Calculated properties

Ca2Pd4AgAs3 in P-4m2; DFT-r2SCAN; bare conduction-electron plasma energy E_p: 4.07 eV; smallest eigenvalue of the unscreened plasma frequency tensor: 3.86 eV; lowest plasmon frequency: 13.86 eV; localised surface plasmon Q factor (−ε_1/ε_2) for 633 nm light: 0.39; solar-weighted absorptance of an optically thick sample: 45 %; visible light transmission (VLT) through a 10 nm film: 43 %
tetragonal intermetallic Y4RuIr3 in P4/mmm, no. 123; DFT-r2SCAN; real part of the dielectric constant at a wavelength of 633 nm: -6.4; imaginary relative permittivity (2nk) at 633 nm: 9.8
Cu6TaVS8 in P-4m2; DFT-r2SCAN; slope of E_g versus pressure: 16.0 meV/GPa; calculated bandgap volume deformation potential α_V: -0.71 eV; bulk modulus: 44.3 GPa
tetragonal intermetallic DyMgSn in I4/mmm, no. 139; DFT-r2SCAN; 5d-projected local density of states at the Fermi level per eV per dysprosium atom: 0.60; 5s-projected local density of states at the Fermi level per eV per tin atom: 0.011; 5p-projected local density of states at the Fermi level per eV per tin atom: 0.23
monoclinic TaNb3N (tantalum niobium nitride) in P2/m, no. 10; DFT-r2SCAN; Im ε_inter at ħω = 3 eV: 17; Im ε_inter at ħω = 5 eV: 12
NiPt2 in I4/mmm; DFT-r2SCAN; bare conduction-electron plasma energy E_p: 7.41 eV; smallest eigenvalue of the unscreened plasma frequency tensor: 6.64 eV; localised surface plasmon Q factor (−ε_1/ε_2) for 633 nm light: 0.67; solar-weighted absorptance of an optically thick sample: 25 %; visible light transmission (VLT) through a 10 nm film: 18 %; average interband dielectric loss factor ε″ over the 800–2500 nm band: 46
cubic intermetallic Sc2IrAg in Fm-3m, no. 225; DFT-r2SCAN; occupation n_3d per Sc atom: 1.9; centre of gravity of the occupied Sc 3d states with respect to the Fermi energy: -2.42 eV; occupation n_5d per Ir atom: 8.1; centre of gravity of the occupied Ir 5d states with respect to the Fermi energy: -2.83 eV; occupation n_4d per Ag atom: 9.7; centre of gravity of the occupied Ag 4d states with respect to the Fermi energy: -5.76 eV
tetragonal intermetallic Sc3AgAu2 in P4/mmm, no. 123; DFT-r2SCAN; bulk resistivity times mean free path along the axis where the product is largest: 12.9 ×10⁻¹⁶ Ω m²